Simulation summary

Task: estimate the HSE06 on r²SCAN geometries result for a Ga atom (bonded to 4 O; 3.01 Å from the defect) at an O vacancy (charge 0; the missing O was bonded to 2 In and 2 Zn; nearest metals In at 1.7 Å, Zn at 1.8 Å, In at 2.4 Å, Ga at 3.0 Å and Zn at 3.5 Å) in non-crystalline InGaZnO4 (remark: such values missed their lab check; a learned potential made the glass; includes a lasting rearrangement of the glass; the sign means little, as η is near 1).
Answer: NQCC C_Q for Ga-71 7.7 MHz